Within PET-MAD-S 1.6+D3(BJ) (machine-learned potential), ordered Al₀.₂₅Ga₀.₇₅Te₀.₂₅Se₀.₅S₀.₂₅ [Pm, No. 6] is found to have a shear modulus (Hill average) of 20.86 GPa, a Young's modulus (Hill average) of 51.36 GPa, a highest zone-centre vibration of the computed cell of 425.6 cm⁻¹, an energy of mixing from Ga4TeSe2S and Al4TeSe2S in the Pm structure of 4.093 meV/atom and a Poisson's ratio (Hill average) of 0.231.

Within MACE-MPA-0 (machine-learned potential), LaTaSbO [P4/nmm, No. 129] is found to have a shear modulus (Hill average) of 47.12 GPa, a Young's modulus (Hill average) of 122.9 GPa, an elastic constant C11 of 180.7 GPa, an elastic constant C12 of 116.0 GPa, an elastic constant C13 of 79.24 GPa and an elastic constant C33 of 103.0 GPa.

Within PET-OMAD-S (machine-learned potential), β-TaNO [P2₁/c, No. 14] is found to have a shear modulus (Hill average) of 131.5 GPa, a Young's modulus (Hill average) of 340.9 GPa, a Poisson's ratio (Hill average) of 0.297, a longitudinal speed of sound in a polycrystal of 6.419 km/s, a transverse speed of sound in a polycrystal of 3.451 km/s and an elastic Debye temperature of 522.6 K.

CaLaAu₂As₂ [P3̄m1, No. 164] was studied in SevenNet-0 (machine-learned potential), where its shear modulus (Hill average) equals 16.95 GPa, its Young's modulus (Hill average) equals 47.05 GPa, its elastic constant C11 equals 117.6 GPa, its elastic constant C12 equals 87.33 GPa, its elastic constant C13 equals 45.12 GPa and its elastic constant C33 equals 76.70 GPa.

rock-salt scandium monophosphide was studied in DFT-LDA, where its shear modulus (Hill average) equals 69.13 GPa, its Young's modulus (Hill average) equals 171.5 GPa, its elastic constant C11 equals 255.4 GPa, its elastic constant C12 equals 37.18 GPa, its elastic constant C44 equals 50.50 GPa and its highest zone-centre vibration of the computed cell equals 341.0 cm⁻¹.

Within PET-OMat-S (machine-learned potential), Rh₂Cu₃ [I4/mmm, No. 139] is found to have a shear modulus (Hill average) of 60.20 GPa, a Young's modulus (Hill average) of 161.7 GPa, an elastic constant C11 of 241.2 GPa, an elastic constant C12 of 125.0 GPa, an elastic constant C13 of 154.9 GPa and an elastic constant C33 of 194.2 GPa.

KOsF6 [R-3m] was studied in SevenNet-l3i5 (machine-learned potential), where its shear modulus (Hill average) equals 4.03 GPa, its Young's modulus (Hill average) equals 11.31 GPa, its elastic constant C11 equals 26.44 GPa, its elastic constant C12 equals 18.75 GPa, its elastic constant C13 equals 12.66 GPa and its elastic constant C33 equals 32.38 GPa.

Within PET-MAD-S 1.6 (machine-learned potential), ordered Mg₀.₂Zn₀.₈Se₀.₆Te₀.₄ [R3m, No. 160] is found to have a shear modulus (Hill average) of 24.28 GPa, a Young's modulus (Hill average) of 62.92 GPa, an elastic constant C11 of 89.11 GPa, an elastic constant C12 of 33.89 GPa, an elastic constant C13 of 29.44 GPa and an elastic constant C33 of 98.14 GPa.

ordered Mg₀.₅Cd₀.₂₅Zn₀.₂₅S [P4̄m2, No. 115] was studied in DFT (PBEsol), where its shear modulus (Hill average) equals 20.46 GPa, its Young's modulus (Hill average) equals 55.38 GPa, its elastic constant C11 equals 98.36 GPa, its elastic constant C12 equals 35.44 GPa and its elastic constant C13 equals 55.09 GPa.

Within PET-MAD-S 1.6 (machine-learned potential), Li₃H₂F [P3̄m1, No. 164] is found to have a shear modulus (Hill average) of 45.54 GPa, a Young's modulus (Hill average) of 103.3 GPa, an elastic constant C11 of 114.1 GPa, an elastic constant C12 of 17.39 GPa, an elastic constant C13 of 9.25 GPa and an elastic constant C33 of 122.8 GPa.

Within MACE-MPA-0 (machine-learned potential), Y₈Ru₂CoNi [P422, No. 89] is found to have a shear modulus (Hill average) of 19.47 GPa, a Young's modulus (Hill average) of 52.63 GPa, a highest zone-centre vibration of the computed cell of 175.3 cm⁻¹, an energy of mixing from Y4RuCo and Y4RuNi in the I422 structure of -2.272 meV/atom and a Poisson's ratio (Hill average) of 0.351.

Within PET-OMat-S (machine-learned potential), LiCdN [R3m] is found to have a shear modulus (Hill average) of 15.03 GPa, a Young's modulus (Hill average) of 39.06 GPa, an elastic constant C11 of 50.89 GPa, an elastic constant C12 of 22.96 GPa, an elastic constant C13 of 16.72 GPa and an elastic constant C33 of 80.26 GPa.

CuMg₂AlTe₄ [I4̄2m, No. 121] was studied in MACE-MPA-0 (machine-learned potential), where its shear modulus (Hill average) equals 15.64 GPa, its Young's modulus (Hill average) equals 41.86 GPa, its elastic constant C11 equals 54.65 GPa, its elastic constant C12 equals 34.88 GPa, its elastic constant C13 equals 37.79 GPa and its elastic constant C33 equals 59.27 GPa.

Within MACE-MPA-0 (machine-learned potential), Ta₄Pd₅Pt [Cmmm, No. 65] is found to have a shear modulus (Hill average) of 68.07 GPa, a Young's modulus (Hill average) of 183.0 GPa, a highest zone-centre vibration of the computed cell of 173.5 cm⁻¹, an energy of mixing from Ta2Pd3 and Ta2Pt3 in the I4/mmm structure of -19.56 meV/atom, a Poisson's ratio (Hill average) of 0.344 and a longitudinal speed of sound in a polycrystal of 4.400 km/s.

TiSiC₂ [P6₃mc, No. 186] was studied in PET-OMAD-S (machine-learned potential), where its shear modulus (Hill average) equals 77.32 GPa, its Young's modulus (Hill average) equals 203.1 GPa, its elastic constant C11 equals 319.7 GPa, its elastic constant C12 equals 105.3 GPa, its elastic constant C13 equals 122.9 GPa and its elastic constant C33 equals 289.9 GPa.

Within PET-MAD-S 1.6 (machine-learned potential), Cd₇S₄TeSe₂ [Cm, No. 8] is found to have a shear modulus (Hill average) of 15.02 GPa, a Young's modulus (Hill average) of 41.14 GPa, a highest zone-centre vibration of the computed cell of 284.4 cm⁻¹, an energy of mixing from Cd7S4Se3 and Cd7S4Te3 in the Imm2 structure of 1.496 meV/atom, a Poisson's ratio (Hill average) of 0.370 and a longitudinal speed of sound in a polycrystal of 3.748 km/s.

Within PET-MAD-S 1.6 (machine-learned potential), LiCuAl2Te4 [I-4] is found to have a shear modulus (Hill average) of 18.04 GPa, a Young's modulus (Hill average) of 47.07 GPa, an elastic constant C11 of 53.64 GPa, an elastic constant C12 of 31.81 GPa, an elastic constant C13 of 33.41 GPa and an elastic constant C33 of 57.30 GPa.

Within MACE-MPA-0 (machine-learned potential), Zr₂SiP₃ [P4̄m2, No. 115] is found to have a shear modulus (Hill average) of 89.91 GPa, a Young's modulus (Hill average) of 224.1 GPa, an elastic constant C11 of 284.7 GPa, an elastic constant C12 of 79.01 GPa, an elastic constant C13 of 84.29 GPa and an elastic constant C33 of 259.9 GPa.

ZnNiO₂ [Pmmm, No. 47] was studied in DFT (PBEsol), where its shear modulus (Hill average) equals 75.17 GPa, its Young's modulus (Hill average) equals 200.8 GPa, its highest zone-centre vibration of the computed cell equals 530.4 cm⁻¹, its largest spin moment on one atom equals 1.331 μB, its Poisson's ratio (Hill average) equals 0.336 and its longitudinal speed of sound in a polycrystal equals 6.577 km/s.

Ti₃Fe₂Zn [P4/mmm, No. 123] was studied in SevenNet-l3i5 (machine-learned potential), where its shear modulus (Hill average) equals 45.67 GPa, its Young's modulus (Hill average) equals 124.0 GPa, its elastic constant C11 equals 212.3 GPa, its elastic constant C12 equals 119.4 GPa, its elastic constant C13 equals 115.2 GPa and its elastic constant C33 equals 184.0 GPa.

Hf2Ti2O [P4/mmm] was studied in MACE-MPA-0 (machine-learned potential), where its shear modulus (Hill average) equals 49.24 GPa, its Young's modulus (Hill average) equals 132.1 GPa, its elastic constant C11 equals 161.8 GPa, its elastic constant C12 equals 133.1 GPa, its elastic constant C13 equals 109.6 GPa and its elastic constant C33 equals 220.6 GPa.

Within PET-OMAD-S (machine-learned potential), Pb₇STe₆ [R3̄m, No. 166] is found to have a shear modulus (Hill average) of 20.58 GPa, a Young's modulus (Hill average) of 53.25 GPa, an elastic constant C11 of 70.57 GPa, an elastic constant C12 of 23.11 GPa, an elastic constant C13 of 36.62 GPa and an elastic constant C33 of 53.51 GPa.

Within DFT (PBEsol), Na₅H₄Cl [Immm, No. 71] is found to have a shear modulus (Hill average) of 17.18 GPa, a Young's modulus (Hill average) of 41.50 GPa, a Poisson's ratio (Hill average) of 0.208, a longitudinal speed of sound in a polycrystal of 5.388 km/s and a transverse speed of sound in a polycrystal of 3.272 km/s.

Within PET-MAD-S 1.6 (machine-learned potential), Hf₅Pt₃ [P4̄m2, No. 115] is found to have a shear modulus (Hill average) of 42.06 GPa, a Young's modulus (Hill average) of 115.6 GPa, an elastic constant C11 of 230.5 GPa, an elastic constant C12 of 89.73 GPa, an elastic constant C13 of 112.8 GPa and an elastic constant C33 of 301.2 GPa.